Computed values

With r2SCAN meta-GGA, we obtain for ZnWO4 (P2/c) a calculated smallest direct band-gap energy E_g,dir of 3.34 eV. With r2SCAN+rVV10, we obtain for Pb7SnTe8 (#225) a shear modulus of 28 GPa and an elastic modulus of 70 GPa. Calculations on AlInO8P2 (#12) with PBE0 yield a calculated electronic band gap of 5.90 eV. Calculations on Cu3Sb (P4/nmm) with r2SCAN meta-GGA yield a V/N of 16.7 Å^3/atom. Calculations on CuNiTe (#129) with r2SCAN meta-GGA yield a mass density of 8.67 g cm⁻³, an E_hull (compound itself excluded from the hull) of 79 meV/atom, a cohesion energy of 3.66 eV atom⁻¹ and a density of states at the Fermi level of 0.47 per eV per atom. With r2SCAN meta-GGA, we obtain for SbZr3 (#82) a calculated electronic band gap of 0.00 eV. With r2SCAN meta-GGA, we obtain for a neutral Sr vacancy in NaSr4Ir12B12 (F222) (Sr-rich) an energy of formation of 3.92 eV. With r2SCAN+rVV10, we obtain for AlBeNaTe3 (#15) a magnetic moment of 0.00 Bohr magnetons per atom. With DD-RSH-CAM with spin-orbit coupling, we obtain for AcVO4 (I41/amd) a calculated electronic band gap of 6.44 eV. With r2SCAN+U, we obtain for a (110) slab of Ca5Mn2O8 (#71) a specific surface energy of 0.72 J/m^2. Calculations on LiO3Ta (#52) with HSE06 hybrid DFT yield a calculated electronic band gap of 4.71 eV. Experiment gives LiO3Ta (R3c) a band gap of 4.7 eV. Calculations on a (10-11) slab of Ag8Ba2Cd6Pt3 (#166) with r2SCAN meta-GGA yield a specific surface energy of 0.76 J/m^2.